Simulation summary

| compound | symmetry | system | theory | remark | result |
|---|---|---|---|---|---|
| CdZn₂HgSeTe₃ | Cm, #8 | +1% biaxial strain in the (001) plane | PET-OMAD-S+D3(BJ) (machine-learned potential) | without LO-TO splitting | maximum zone-center phonon frequency (no LO-TO splitting) 200 cm^-1 |
| FeCo₄Pd | P2/m, #10 | - | DFT-PBEsol | - | lowest Γ-point phonon frequency excluding acoustic modes (imaginary reported as negative) 109.4 cm^-1 |
| NiNb | P2₁/m, #11 | on the lattice of NiHf | DFT-r2SCAN | - | calculated energy band gap 0.00 eV |
| PtCuTe₄ | P2/m, #10 | - | DFT-PBEsol | - | mean atomic volume 23.6 A^3/atom |
| AgAl3 | Pmmm | on the lattice of NiAl3 | DFT-HSE06 | - | calculated energy band gap 0.00 eV |
| Na₃MoO₃F₃ | R3, #146 | - | DFT-HSE06 | - | calculated direct band gap 5.750 eV |
| HfRuN | P4/nmm, #129 | - | PET-MAD-S 1.6 (machine-learned potential) | - | heat of formation -1.17 eV/atom |
| BeZnSe2 | P-4m2 | -2% uniaxial strain along [001] | DFT-HSE06 | - | calculated direct band gap 3.562 eV |
| BaCaCu₂Ag₂ | P-3m1, #164 | - | DFT-r2SCAN | - | heat of formation -0.14 eV/atom |
| ordered Rb₀.₅Li₀.₅Cl | P4/nmm, #129 | - | RS-DDH | - | calculated direct band gap 8.374 eV |
| FeGa | Cmcm, #63 | - | DFT-PBEsol | not the ground state | heat of formation -0.03 eV/atom |
| Na₈Se₃O | Pm-3m, #221 | - | DFT-r2SCAN | - | mean atomic volume 22.6 A^3/atom |
| Mg2C | Fm-3m | +3% biaxial strain in the (001) plane | vdW-DF-cx | - | mean atomic volume 14.7 A^3/atom |
| CaTiF₆ | Fm-3m, #225 | - | MVS | - | calculated energy band gap 5.51 eV |
| Cu₂ZnIn₂Se₃S₂ | Cm, #8 | - | SCAN+rVV10 | doubtful: it includes the strain energy of another functional's geometry | heat of formation -0.60 eV/atom |
| ordered AlP₀.₅As₀.₅ | Pmc2₁, #26 | - | DFT-HSE06 | - | calculated energy band gap 2.38 eV |